Computed values

At the r2SCAN meta-GGA level, an O atom (bonded to 2 Ga and 1 Zn; 3.09 Å from the defect) at interstitial H (charge -1; as H on metal; nearest metals In at 1.8 Å, Ga at 2.7 Å, Zn at 2.8 Å, Ga at 3.1 Å and In at 3.3 Å) in amorphous InGaZnO4 with a low mass density of 4.75 g cm⁻³ (remark: such values missed their lab check; a learned potential made the glass; usually not the lowest form at this charge) shows a NQCC C_Q for ¹⁷O of 4.17 MHz and a quadrupole asymmetry parameter η of 0.87.